DFT results

compound & symmetry & functional & rigidity modulus [GPa] & elastic modulus [GPa] \\
\hline
orthorhombic CsCuZrTe3 & Cmcm & r2SCAN meta-GGA & 17 & 42 \\
trigonal Na2Si(PO4)2 & P-3 & r2SCAN meta-GGA & 50 & 123 \\
Sc2SbSe & Pmmn & r2SCAN meta-GGA & 48 & 119 \\
BaMo3(OH)S3 & P21/m & r2SCAN meta-GGA & 20 & 50 \\
Ta4NbC5 & P-3m1 & r2SCAN meta-GGA & 223 & 547 \\
triclinic Mg22Ti6O27 & P-1 & r2SCAN meta-GGA & 132 & 316 \\
cubic thallium niobate & Fd-3m & r2SCAN+rVV10 & 82 & 207 \\
orthorhombic Co4ZnB4 & Immm & r2SCAN meta-GGA & 119 & 304 \\
tetragonal LuRh2B2 & I4/mmm & r2SCAN meta-GGA & 106 & 257 \\
Na3Zn4InF12 & Im-3 & r2SCAN+rVV10 & 33 & 87 \\
tetragonal ordered Ge0.75Si0.25 & P-4m2 & r2SCAN meta-GGA & 60 & 142 \\
GdTiSiO5 & Pbam & r2SCAN+U & 97 & 250 \\
FeAl10Mo9O30 & P1 & r2SCAN+U & 62 & 160 \\
orthorhombic Sr2(CN2)F2 & Cmce & r2SCAN+rVV10 & 34 & 90 \\
trigonal PrAg3Se3 & P-31m & r2SCAN+rVV10 & 20 & 52 \\
hexagonal AlSF & P-6m2 & r2SCAN meta-GGA & 38 & 101 \\